Computed values

Compound, Case, Method, Remark, Result
amorphous SiO2 with 1.4 free OH per nm², "ligand transfer O* + COF2 → O-COF* + F*, which hands F to a top Si atom (originally bonded to 4 O), 1.45 nm² cell", RPBE//r²SCAN+rVV10, "not checked against measurements; one patch of a glass that a learned potential made; the site is in a strained three-membered ring; the surface is metastable, as it has a lower form", "adsorption energy E_ads prior to reaction, with negative values for exothermic adsorption 0.08 eV; reaction energy with the separated reactants as the zero of energy -1.41 eV"
Ge(111):H (1 H per top Ge), "etch step (*Ge)GeBr3 + H2O(g) → *GeH + GeBr3(OH)(g) (H2O breaking the last Ge-Ge back bond), cell area 1.25 nm²", HSE06-D3(BJ)//r²SCAN+rVV10, not checked against measurements, adsorption energy ΔE_ads of the unreacted species (more negative = more strongly bound) -0.24 eV; energy of the separated products relative to the separated reactants 1.16 eV; ΔE (separated reactants → adsorbed products) 0.65 eV; desorption energy E_des of the volatile product 0.51 eV
"NH2/NH-terminated β-Si3N4(0001) (6.0 NH2/nm², 6.0 NH/nm²)", "etch step (*N)SiF3 + FNO(g) → *N(NO) + SiF4(g) (FNO breaking the last Si-N back bond; once the site has reacted with 2 HF), cell area 1.50 nm²", rev-vdW-DF2//r²SCAN+rVV10, not checked against measurements, "adsorption energy ΔE_ads of the unreacted species (more negative = more strongly bound) -0.57 eV; energy of the separated products relative to the separated reactants -1.21 eV; reaction energy E_rxn (separated reactants to separated products, best of the sites sampled) -1.31 eV; ΔE (separated reactants → adsorbed products) -1.39 eV; desorption energy E_des of the volatile product 0.17 eV"
"OH- and H-passivated Si(100)-2×1 with one of each per dimer, lined up on opposite sides of the dimer row", "reaction O-H* + ZrCp(NMe2)3 → O-Zr(C5H5)(NMe2)2* + HNMe2 (first ligand exchange), cell area 1.18 nm²", HSE06-D3(BJ)//r²SCAN+rVV10, not checked against measurements, "binding energy of the reactant to the surface (negative if bound) -1.11 eV; energy of the separated products relative to the separated reactants -1.67 eV; ΔE from infinitely separated reactants to infinitely separated products for the best of the sites tested -1.92 eV; energy of the adsorbed products relative to the separated reactants, prior to desorption -1.82 eV; E_des of the gas-phase product 0.15 eV"
"α-phase Al2O3(0001) surface after hydroxylation, with an areal density of bridging OH of 15.3 nm⁻²", "reaction O-AlEt2* + O3 → O-AlEt(CH2CH2-OOOH)* (oxidant's insertion; following O-H* + AlEt3 → O-AlEt2* + C2H6; the grafted Al is bonded to one O and one OH of the surface), 1.37 nm² supercell", RPBE//r²SCAN+rVV10, not checked against measurements; its electronic state is in doubt, E_ads of the unreacted molecule (negative = bound) -0.13 eV